Task: estimate the HSE06 result for the (100) surface of Cd3Zn2S3Se2 (Imm2) (6.0 Å film).
Answer: mean NN distance 2.430 angstrom, distance between the top and bottom atomic planes of the slab 4.640 angstrom and min. internuclear distance 2.313 angstrom

Q: What does r2SCAN give for the (001) facet of ZrPdSb (No. 62) (7.9 Å slab)?
A: The mean NN distance is 2.737 angstrom, the distance between the top and bottom atomic planes of the slab is 6.487 angstrom and the min. internuclear distance is 2.661 angstrom.

Task: estimate the HSE06 result for the (001) facet of BaCrO4 (No. 63) (11.9 Å slab).
Answer: mean NN distance 1.802 angstrom, distance between the top and bottom atomic planes of the slab 10.53 angstrom and min. internuclear distance 1.609 angstrom

Q: What does r2SCAN give for the (11-20) surface of ScZrN2 (R-3m) (8.0 Å film)?
A: The mean NN distance is 2.164 angstrom, the distance between the top and bottom atomic planes of the slab is 6.196 angstrom and the min. internuclear distance is 2.119 angstrom.

Q: What does PBEsol give for the (100) facet of Y2RuF2 (No. 139) (5.2 Å slab)?
A: The mean NN distance is 2.360 angstrom, the distance between the top and bottom atomic planes of the slab is 4.290 angstrom and the min. internuclear distance is 2.220 angstrom.

Q: What does PBEsol give for the (001) facet of monoclinic CsSnCl3 (23.0 Å slab)?
A: The mean NN distance is 2.731 angstrom, the distance between the top and bottom atomic planes of the slab is 22.04 angstrom and the min. internuclear distance is 2.499 angstrom.

Task: estimate the rVV10 result for a sheet of InSbTe2 (P21/m) (1 layer).
Answer: mean NN distance 3.022 angstrom, thickness t measured between outermost atomic centres 9.485 angstrom, unit-cell parameter a 4.564 angstrom and length of lattice vector b 4.565 angstrom

Task: estimate the r2SCAN result for the (001) facet of RuRh2 (No. 139) (11.3 Å slab).
Answer: mean NN distance 2.621 angstrom, distance between the top and bottom atomic planes of the slab 9.282 angstrom and min. internuclear distance 2.604 angstrom

Q: What does r2SCAN give for the (100) facet of Ag2HgGeSe4 (No. 121) (11.8 Å slab)?
A: The mean NN distance is 2.446 angstrom, the distance between the top and bottom atomic planes of the slab is 12.03 angstrom and the min. internuclear distance is 2.301 angstrom.

Q: What does r2SCAN give for the (010) facet of Zr3MoRu2Si3 (No. 38) (17.7 Å slab)?
A: The mean NN distance is 2.570 angstrom, the distance between the top and bottom atomic planes of the slab is 16.44 angstrom and the min. internuclear distance is 2.385 angstrom.

Task: estimate the PBEsol result for the (001) surface of MnNiGe (Pnma) (10.5 Å film).
Answer: mean NN distance 2.367 angstrom, distance between the top and bottom atomic planes of the slab 9.171 angstrom and min. internuclear distance 2.275 angstrom

Q: What does r2SCAN give for the (100) surface of TaW6 (I4/mmm) (4.8 Å film)?
A: The mean NN distance is 2.569 angstrom, the distance between the top and bottom atomic planes of the slab is 3.946 angstrom and the min. internuclear distance is 2.318 angstrom.

Task: estimate the HSE06 result for the (010) facet of Cs2Cd2OSe2 (No. 12) (8.7 Å slab).
Answer: mean NN distance 2.472 angstrom, distance between the top and bottom atomic planes of the slab 6.807 angstrom and min. internuclear distance 2.039 angstrom

Task: estimate the r2SCAN result for the (100) facet of La5Ir2Zn5 (No. 12) (17.2 Å slab).
Answer: mean NN distance 2.720 angstrom, distance between the top and bottom atomic planes of the slab 16.58 angstrom and min. internuclear distance 2.479 angstrom

Q: What does r2SCAN give for the (010) facet of Ti3C (No. 71) (12.5 Å slab)?
A: The mean NN distance is 2.077 angstrom, the distance between the top and bottom atomic planes of the slab is 10.73 angstrom and the min. internuclear distance is 2.007 angstrom.

Task: estimate the HSE06 result for the (001) surface of LiBaGaP2 (C2/m) (8.3 Å film).
Answer: mean NN distance 2.552 angstrom, distance between the top and bottom atomic planes of the slab 5.671 angstrom and min. internuclear distance 2.401 angstrom

Task: estimate the r2SCAN result for the (010) facet of LaPdCuSn2 (No. 11) (8.9 Å slab).
Answer: mean NN distance 2.745 angstrom, distance between the top and bottom atomic planes of the slab 7.215 angstrom and min. internuclear distance 2.573 angstrom

Q: What does r2SCAN give for the (11-20) surface of Ta3C2 (R-3m) (10.9 Å film)?
A: The mean NN distance is 2.129 angstrom, the distance between the top and bottom atomic planes of the slab is 9.348 angstrom and the min. internuclear distance is 2.053 angstrom.

Q: What does r2SCAN give for the (100) facet of Cu5Zn2Al (No. 139) (5.6 Å slab)?
A: The mean NN distance is 2.507 angstrom, the distance between the top and bottom atomic planes of the slab is 3.918 angstrom and the min. internuclear distance is 2.484 angstrom.

Task: estimate the PBEsol result for a film, in (0001) orientation, of Zr2CuZn6 (thickness ≈ 11 Å, indices referred to the ordered cell, Hg substituted for the outermost Zn).
Answer: mean NN distance 2.593 angstrom, thickness t measured between outermost atomic centres 9.863 angstrom and nearest-neighbour separation between a substitutional atom and the host film 2.708 angstrom

Task: estimate the HSE06 result for the (10-10) surface of Ba2MgF6 (P-3m1) (9.9 Å film).
Answer: mean NN distance 2.150 angstrom, distance between the top and bottom atomic planes of the slab 8.430 angstrom and min. internuclear distance 1.931 angstrom

Task: estimate the r2SCAN result for the (0001) facet of Pd2Ag7 (No. 162) (13.9 Å slab).
Answer: mean NN distance 2.834 angstrom, distance between the top and bottom atomic planes of the slab 11.59 angstrom and min. internuclear distance 2.831 angstrom

Q: What does HSE06 give for the (100) facet of Mg2ZnS2Se (No. 36) (17.9 Å slab)?
A: The mean NN distance is 2.393 angstrom, the distance between the top and bottom atomic planes of the slab is 16.18 angstrom and the min. internuclear distance is 2.315 angstrom.

Task: estimate the r2SCAN+rVV10 result for an atomically thin sheet of MgNi3F8 (No. 166) (number of layers: 2).
Answer: mean NN distance 2.000 angstrom, thickness t measured between outermost atomic centres 6.107 angstrom and mean layer spacing 4.152 angstrom